Simulation summary

Q: What does DFT-LDA give for the Cr(Ni) defect in delta-Al3Ni2 (1 in 12)?
A: The average DOS within approximately ±0.4 eV of the Fermi level is 0.370 states/eV per atom, the spin polarization near E_F is -5.05 %, the net magnetic moment of the simulation cell (spin only) is 2.552 Bohr magnetons and the maximum spin magnetic moment on a single atom is 2.133 Bohr magnetons.

Task: estimate the GGA-PBEsol result for Ni8Al [I4/mmm].
Answer: average DOS within approximately ±0.4 eV of the Fermi level 1.454 states/eV per atom, spin polarization near E_F -36.34 % and maximum spin magnetic moment on a single atom 0.402 Bohr magnetons

Task: estimate the r²SCAN result for Sc2ZrN2 [R-3m].
Answer: average DOS within approximately ±0.4 eV of the Fermi level 0.516 states/eV per atom

Q: What does GGA-PBEsol give for the neutral Hf(Ca) defect in Ca2HfPt7P3 [I-4m2, No. 119] (26-atom cell)?
A: The average DOS within approximately ±0.4 eV of the Fermi level is 0.380 states/eV per atom.

Task: estimate the DFT-LDA result for ZrTiSi [P31m, No. 157].
Answer: average DOS within approximately ±0.4 eV of the Fermi level 0.820 states/eV per atom

Task: estimate the BLYP result for Mg substituting for Ca in CaNiCu4 [P-6m2] (16.7% Mg) (remark: doubtful: the k-mesh, or the interpolation on it, may be too coarse).
Answer: average DOS within approximately ±0.4 eV of the Fermi level 0.363 states/eV per atom

Task: estimate the GGA-PBEsol result for Zn substituting for Cu in Y3Cu4Si4 [C2/m] (1 in 12).
Answer: average DOS within approximately ±0.4 eV of the Fermi level 0.218 states/eV per atom

Q: What does GGA-PBEsol give for Ca2Ni3CuGa4 [P-4m2, No. 115]?
A: The average DOS within approximately ±0.4 eV of the Fermi level is 0.579 states/eV per atom.

Task: estimate the r²SCAN result for Si substituting for O in RuO2 [P42/mnm] (1 in 16).
Answer: average DOS within approximately ±0.4 eV of the Fermi level 0.626 states/eV per atom

Task: estimate the optB86b-vdW result for NbW3Se7Te [P3m1, No. 156].
Answer: average DOS within approximately ±0.4 eV of the Fermi level 0.279 states/eV per atom

Q: What does HSE give for MnRhP [Pnma, No. 62]?
A: The average DOS within approximately ±0.4 eV of the Fermi level is 0.267 states/eV per atom, the spin polarization near E_F is -5.30 % and the maximum spin magnetic moment on a single atom is 3.827 Bohr magnetons.

Task: estimate the r2SCAN+SOC result for Ru3AuAl4 [Pmmm, No. 47].
Answer: average DOS within approximately ±0.4 eV of the Fermi level 0.247 states/eV per atom

Q: What does GGA-PBEsol give for a neutral In-on-Nb antisite in NbFe2In [Fm-3m] (32-atom cell)?
A: The average DOS within approximately ±0.4 eV of the Fermi level is 0.877 states/eV per atom.

Task: estimate the GGA-PBEsol result for Y6NiSi2 [P-62m, No. 189].
Answer: average DOS within approximately ±0.4 eV of the Fermi level 1.236 states/eV per atom, Hill-averaged shear modulus G_H 28.17 GPa, VRH-averaged elastic modulus E 74.21 GPa, second-order elastic constant C11 99.09 GPa, second-order elastic constant C12 58.82 GPa and second-order elastic constant C13 51.10 GPa

Q: What does r²SCAN give for a neutral Sn vacancy in Sc6AlSn [P4/mmm] (32-atom cell)?
A: The average DOS within approximately ±0.4 eV of the Fermi level is 1.470 states/eV per atom.

Task: estimate the vdW-DF-C09 result for Ga substituting for Ge in La2Ir4GeAs3 [P-4m2] (1 in 4).
Answer: average DOS within approximately ±0.4 eV of the Fermi level 0.561 states/eV per atom

Q: What does HSEsol give for the Zr(Sc) defect in LaScNi4 [F-43m, No. 216] (1 in 4)?
A: The average DOS within approximately ±0.4 eV of the Fermi level is 0.419 states/eV per atom.

Q: What does r²SCAN give for a neutral Ag-on-Ni antisite (site 3 of 4) in Ni4AuAgIn6 [P2/m] (36-atom cell)?
A: The average DOS within approximately ±0.4 eV of the Fermi level is 0.419 states/eV per atom.

Task: estimate the r²SCAN result for the neutral C(i) defect in HfNbN2 [P-6m2, No. 187] (48-atom cell).
Answer: average DOS within approximately ±0.4 eV of the Fermi level 0.278 states/eV per atom

Task: estimate the r²SCAN result for a neutral Ga interstitial in Mg3Y3Au2Ga [P-62m] (27-atom cell).
Answer: average DOS within approximately ±0.4 eV of the Fermi level 0.526 states/eV per atom

Q: What does r²SCAN give for the neutral Al(Ni) defect in Co2NiAgAl4 [Cmmm, No. 65] (32-atom cell)?
A: The average DOS within approximately ±0.4 eV of the Fermi level is 0.460 states/eV per atom.

Task: estimate the DFT-LDA result for a neutral Ar interstitial in Sc3ZnO [Pm-3m] (40-atom cell).
Answer: average DOS within approximately ±0.4 eV of the Fermi level 0.552 states/eV per atom

Q: What does r²SCAN give for the neutral Ca(Pd) defect (site 1 of 4) in ordered Ba0.25Ca0.75Pd2 [P3m1, No. 156] (36-atom cell)?
A: The average DOS within approximately ±0.4 eV of the Fermi level is 0.358 states/eV per atom.

Q: What does MS-PBEl give for a neutral N vacancy (next to 3 Ta, 1 Ti and 2 Zr) in ZrTiTa2N4 [Pmm2] (32-atom cell)?
A: The average DOS within approximately ±0.4 eV of the Fermi level is 0.364 states/eV per atom.

Q: What does DFT-LDA give for the Zr(Ti) defect (next to 3 Al, 12 Mn and 1 Ti) in Ti3Mn8Al [P3m1, No. 156] (1 in 9)?
A: The average DOS within approximately ±0.4 eV of the Fermi level is 1.183 states/eV per atom.

Task: estimate the rev-vdW-DF2 result for the Nb(Ta) defect in Ta2PdSe6 [C2/m, No. 12] (1 in 6).
Answer: average DOS within approximately ±0.4 eV of the Fermi level 0.216 states/eV per atom

Q: What does HSE give for MoSn5 [I4/mcm, No. 140]?
A: The average DOS within approximately ±0.4 eV of the Fermi level is 0.197 states/eV per atom.

Q: What does AM05 give for the neutral V(Pd) defect (6-fold site) in Ca3Pd7Ag2 [C2/m, No. 12] (36-atom cell)?
A: The average DOS within approximately ±0.4 eV of the Fermi level is 0.433 states/eV per atom.

Q: What does GGA-PBEsol give for SrAuZn2Sn [I4mm]?
A: The average DOS within approximately ±0.4 eV of the Fermi level is 0.375 states/eV per atom.

Task: estimate the HSE12s result for SrIn5 [F-43m, No. 216].
Answer: average DOS within approximately ±0.4 eV of the Fermi level 0.494 states/eV per atom

Q: What does r²SCAN give for WPt9Cu2 [P4/mmm, No. 123]?
A: The average DOS within approximately ±0.4 eV of the Fermi level is 0.860 states/eV per atom.

Q: What does r²SCAN give for the Nb(Ta) defect in TaWSSe3 [P-6m2, No. 187] (1 in 6)?
A: The average DOS within approximately ±0.4 eV of the Fermi level is 0.388 states/eV per atom.